DFT results

Compound  Symmetry  Case  Theory  Remark  Result
hexagonal boron nitride  -  palladium dopant on a boron site (Pd(B))  r²SCAN+rVV10 with HSE06 band edges  less sure for a partly filled d or f shell; the host's gap may be too narrow  transition level above valence band (+1/0) 1.54 eV; transition level below conduction band (+1/0) 3.97 eV; transition level above valence band (0/-1) 3.01 eV; transition level below conduction band (0/-1) 2.51 eV; transition level above valence band (-1/-2) 4.41 eV; transition level below conduction band (-1/-2) 1.11 eV
peroxide O-O bond arising from self-trapping of holes (net charge +2) in amorphous In-Ga-Zn-O with [In]:[Ga]:[Zn] = 1:2:1  -  on atoms within a few Å of an O site at the VBM, initial O–Zn bond lengths 1.89, 1.92 and 1.94 Å  DD-PBE0  a learned potential made the glass; not checked against measurements, and a related check on crystals missed; a single hole may be bound too weakly; one site in one model; includes a lasting rearrangement of the glass  transition level below conduction band (+2/+1) 1.87 eV; transition level above valence band (+2/+1) 2.01 eV
β-Si3N4(0001) with 6.0 NH2 and 6.0 NH per nm²  -  band of the rock of CH3 bonded to N (the 3rd highest in wavenumber of 3 such; 4 modes per cell) at the reacting site after the step N-H* + SiMe2(NMe2)2 → N-SiMe(NMe2)2* + CH4, 1.5 nm² cell  rev-vdW-DF2  such values missed their lab check in r2SCAN+rVV10; the product may have lower forms  harmonic wavenumber (intensity-weighted mean) 1062 cm-1
gas-phase ion-pair formation e⁻ + Hf(tBu)(OMe)3 → Hf(tBu)(OMe)2⁺ + OCH3⁻ + e⁻  -  -  r²SCAN-D4//ωB97X-D3(BJ)  not checked against measurements  thermochemical threshold energy at 0 K 9.19 eV
glassy Ga₂O₃  -  O atom (bonded to 3 Ga at 1.85 to 1.90 Å) (the lower in coupling of 2 such), undefected host, quenched structure no. 3  r²SCAN with semicore states  such values missed their lab check; a learned potential made the glass  quadrupole coupling C_Q of ¹⁷O 4.52 MHz
diamond (carbon)  -  interstitial arsenic atom (Asᵢ)  DFT-HSE06  a lower state may be missing; a charge may not be stable; a further charge may be stable; this method missed its lab check  highest stable charge 1 e
nickel monoaluminide (NiAl)  Pm3̄m  uniaxial tension along [100] superimposed on a constant hydrostatic pressure of 4 GPa, other stress components relaxed, stress and strain relative to the hydrostatic state  RPBE  past the first instability in r2SCAN  true tensile stress (at 55% tensile strain) 39.9 GPa; true tensile stress (at 57.5% tensile strain) 40.3 GPa; true tensile stress (at 60% tensile strain) 40.4 GPa; true tensile stress (at 62.5% tensile strain) 40.3 GPa; true tensile stress (at 65% tensile strain) 39.9 GPa; true tensile stress (at 67.5% tensile strain) 39.2 GPa
amorphous In-Zn-O with In:Zn = 1:2  -  O atom (bonded to 1 In and 2 Zn; 3.82 Å from the defect) at interstitial H (charge +1; as a hydroxyl; nearest metals Zn at 2.4 Å, Zn at 2.6 Å, Zn at 2.6 Å, Zn at 2.6 Å and Zn at 2.7 Å)  DFT-r2SCAN  not checked against measurements; a learned potential made the glass; the structure isn't a minimum in HSE06; without the cell's charged background, about 0.2 eV higher per unit of positive charge; with the core hole its sign may differ  initial-state O 1s binding-energy shift (relative to its element's mean in the defect-free film) -0.07 eV; initial-state O 1s binding-energy shift (relative to the same atom without the defect) -0.13 eV
the C40 NbSi2(0001) / 6.7 Cl atoms per nm² / C40 NbSi2(0001) junction  -  listed from the bottom up, close-packed rows parallel  DFT-r2SCAN  an idealized interface  net Bader charge per area of the Cl -4.4 e/nm²
reaction SiBr* → Br* + Si* on Si-terminated TiSi(210) (axes b < c < a)  -  -  optB88-vdW//rev-vdW-DF2  the same calculation in rev-vdW-DF2 missed its lab check  activation barrier from the adsorbed reactant 0.08 eV
As_Si substitutional defect at the (111) twin boundary in MnP-type NiSi  -  one solute per 1.14 nm² of boundary area  DFT-r2SCAN  not checked against measurements; the cut leaves faces that lie above the crystal's plain ones  Rice-Wang change in the work of separation per solute atom (negative if embrittling) (solute at its most stable site on either fracture surface) -1.09 eV; change in the work of separation per area (solute at its most stable site on either fracture surface) -0.15 J/m²; free-surface segregation energy from a substitutional site in bulk NiSi (negative if bound) (solute at its most stable site on either fracture surface) -1.40 eV
the reaction HCN* → CN* + H* on Al/Rh-terminated RhAl(110)  -  -  optB88-vdW//rev-vdW-DF2  the same calculation in rev-vdW-DF2 missed its lab check  activation barrier from the adsorbed reactant 0.83 eV; energy of the transition state relative to the gas-phase reactant -0.37 eV